GGA-PBEsol gives KLaSn2O6 in P4/mmm a V/N of 13.4 Å3/atom.
DFT-LDA predicts that a sheet of WS2 (two layers, parallel, S over W) (remark: doubtful) has a conduction band minimum below the vacuum level of 3.82 eV.
GGA-PBEsol gives ZrScRu6C2 in P4/mmm (1 + 1 superlattice) (remark: doubtful: it includes the strain energy of another functional's geometry) a ΔE_f of -0.34 eV/atom.
PBE+D3(BJ) predicts that an isolated sheet of ordered AlTe0.5Se0.5 (bilayer, 0° twist, Se atop Te) (remark: doubtful) has a conduction band minimum below the vacuum level of 3.66 eV.